YMgNi2Sn2 intermetallic in P-3m1, no. 164, (10-12) face by PET-MAD, on structures that it relaxed and DFT didn't (remark: on (10−12), nearest to Ni and Y) → energy barrier for dissociating gaseous NH3 on the surface from a machine learning force field (MLFF), with structures optimised by the same model 0.18 eV, activation energy for NH3* dissociation (ML potential energies and geometries) 1.22 eV, MLIP transition-state energy for NH3 dissociation on MLIP-relaxed structures 0.18 eV